First-principles data

1. copper (Fm-3m), atomic sulfur adsorbed on the (100) surface, (9 -1 1) vicinal without reconstruction, 11.4 Å wide terraces separated by steps running along [011], step-bound S with bonds to 2 edge Cu and 2 terrace Cu, S–S spacing 7.6 Å along the step: PBEsol height above the unrelaxed step edge 1.33 Å, offset from the unrelaxed step edge towards the lower terrace -1.23 Å, shortest S-Cu distance 2.24 Å